With DFT (LDA), we obtain for P42/nmc-phase Hf0.5Zr0.5O2 whose cation sites are 6.25% Gd and whose O sites are 1.56% vacant, the vacancies compensating the dopant (clamped to the polar phase's (111) plane at 0% biaxial strain, in its own lowest orientation, one quasi-random Hf15Zr15Gd2O63 cell) (remark: not checked against measurements; the tetragonal cell is distorted, and is tetragonal only on average) a short lattice constant of the pseudocubic cell of 5.056 Å, an intermediate-length cell edge in the pseudocubic setting of 5.076 Å and a longest pseudocubic lattice constant of 5.099 Å.
Calculations on the reaction cyclo[CH(CH2CH3)CH2CH2CH2CH2]* → cyclo[C(CH2CH3)CH2CH2CH2CH2]* + H* on Mo(110) with rev-vdW-DF2 (remark: this method missed its lab check) yield an E_a from the adsorbed reactant of 0.80 eV and an energy of the activated complex relative to the reactant in the gas phase of 0.03 eV.
Calculations on the etch step *AlF + *F → AlF2(g) (the Al is an adatom, and takes F from the terrace) on Al(111) with 3.6 F per nm² on its terrace (1.10 nm² cell) with RPBE//r2SCAN+rVV10 (remark: not checked against measurements; a lower path may exist; the open-shell product is less sure; the saddle may be that of another motion) yield an effective barrier including desorption, defined as the largest rise from any state to a later state of 1.70 eV.
Calculations on (dimethylamino)trimethylsilane adsorbed on pristine amorphous HfO2 (1.19 nm² cell, gas at 10 Pa) with transition-state theory on ωB97M-V//r2SCAN+rVV10 (remark: not checked against measurements; one patch of a glass that a learned potential made) yield a log10 of the equilibrium fractional coverage of the molecular (non-dissociated) precursor state at 250 °C, ignoring its reactions of 0.0.
Calculations on methoxo(methyl)bis(methylcyclopentadienyl)hafnium adsorbed on Ru (0001), bare (1.01 nm² cell) with optB88-vdW//r2SCAN+rVV10 (remark: not checked against measurements; crowded by its periodic images; the adsorbed molecule has a nearly broken bond) yield an adsorption energy of the intact molecule, negative when bound of -1.74 eV.
With B2GP-PLYP-D3(BJ)//ωB97X-D3(BJ), we obtain for the reaction ScF3(g) → ScF2(g) + F(g) (remark: not checked against measurements) a dissociation energy at 0 K of 6.79 eV.
With scalar-relativistic MP2, we obtain for the C + Ba system (two neutral atoms in free space) (lowest electronic state found, relative to the separate atoms) (remark: not checked against measurements) a pair interaction energy at an interatomic distance of 0.15 Å of 10867.6 eV, a pair interaction energy at an interatomic distance of 0.2 Å of 6256.8 eV, a pair interaction energy at an interatomic distance of 0.25 Å of 3865.1 eV, a pair interaction energy at an interatomic distance of 0.3 Å of 2547.0 eV, a pair interaction energy at an interatomic distance of 0.35 Å of 1774.5 eV and a pair interaction energy at an interatomic distance of 0.4 Å of 1282.9 eV.
With B3LYP-D4/C-PCM, we obtain for the aqueous cleavage of the Ge-H bond of GeH(GeH3)(OH)-H (a cluster model of germanium) by F⁻ (3 further explicit waters, etchant at 1 mol/L, associative path) (remark: this method missed its lab check; rough, as its top isn't a saddle; ωB97M-V's barriers for Ge and SiGe are far above those from measured etch rates) a free-energy increase ΔG at 25 °C between the two states identified by ωB97M-V as setting the barrier of 159.8 kJ mol⁻¹.
Calculations on Pd on Ru's site in amorphous Ru50Ta50 (mean over sites) with RPBE on r2SCAN geometries (remark: not checked against measurements; a learned potential made the glass; only 2 sites gave a value) yield a substitutional energy with respect to bulk palladium and bulk ruthenium of 0.00 eV.
Calculations on a substitutional tungsten impurity at the gallium site (W_Ga) in IGZO (R3m) (ordered model, charge +3, no free-carrier scattering, 1e20 defects/cm³) with PBEsol (partly with r2SCAN force constants) + T-matrix and Boltzmann transport (remark: the same calculation in r2SCAN missed its lab check on dopants that give free carriers; the defect's scattering is probably a little low; the real, disordered material conducts heat much less well) yield an average phonon-defect scattering rate at 0.5 THz of 0.054 ns⁻¹, an average phonon-defect scattering rate at 1 THz of 0.94 ns⁻¹, an average phonon-defect scattering rate at 1.5 THz of 6.2 ns⁻¹, an average phonon-defect scattering rate at 2 THz of 44 ns⁻¹, an average phonon-defect scattering rate at 3 THz of 87 ns⁻¹ and an average phonon-defect scattering rate at 4 THz of 86 ns⁻¹.
Calculations on an O atom (bonded to 4 In; 2.67 Å from the defect) at an O vacancy (charge 0; the missing O was bonded to 4 In; nearest metals In at 1.6 Å, In at 2.1 Å, In at 2.1 Å and In at 2.7 Å) in amorphous form of In2O3 with DFT-r2SCAN (remark: such values missed their lab check; a learned potential made the glass; it may ionize in a larger cell) yield a nuclear quadrupole coupling constant C_Q of ¹⁷O of 2.84 MHz and an electric-field-gradient (EFG) asymmetry η of 0.51.
With rev-vdW-DF2 with spin-orbit coupling, we obtain for a BN monolayer on a polar single-layer CuInP2Se6 substrate (√7×√7 on 1×1 cells, rotated by 19°, the polar layer strained to fit, the polar layer's dipole away from BN, which lies on its side without the Cu) (remark: not checked against measurements) a valence-band offset ΔE_v (BN minus polar layer) of -0.155 eV and a BN VB edge position relative to E_vac below the polar layer of -5.877 eV.